InGa3N4 (No. 115) / DFT-r2SCAN / calculated density: 6.393 g/cm3 / mean distance to the closest neighbouring atom: 1.981 Å / a: 3.258 Å / c: 9.301 Å / mean bond length between the N site and its 4 nearest neighbours: 2.004 Å
Sr2NbO4 (No. 139), uniaxial strain ∥ [110]: +2% / MACE-MPA-0 (machine-learned potential) (remark: without LO-TO splitting) / highest phonon wavenumber at q = 0 (without LO–TO splitting): 547 1/cm
TaFePtPd (I-4m2), +2% biaxial strain in the (001) plane / DFT-HSE06 / atomic volume: 15 A^3/atom
AuIrO2 (No. 194) / DFT-PBEsol / me*: 0.62 m0
NaRbBi2Te4 (C2) / DFT-PBEsol / atomic volume: 37 A^3/atom
HfAlC2 (No. 123) / DFT-PBEsol / elastic-constant Debye temperature TD: 542.2 K
W2Nb4C5Si (No. 156) / LDA (VWN) / average DOS within approximately ±0.4 eV of the Fermi level: 0.548 states/eV per atom
LiTaPtCd (No. 216) / DFT (LDA) / atomic volume: 15 A^3/atom